DFT results

Within r²SCAN, LiNaH<sub>4</sub>O<sub>2</sub>BrI in Pm (at 2 GPa) is found to have a maximum first-shell bond length around lithium of 1.978 angstrom and a change in cell volume of -8.222 %.